Simulation summary

DFT-r2SCAN gives Al4As2PSb (Pm, No. 6) (remark: doubtful: it includes the strain energy of another functional's geometry) an energy of mixing from Al4As3Sb and Al4P3Sb in the Pmm2 structure of 4.092 meV/atom.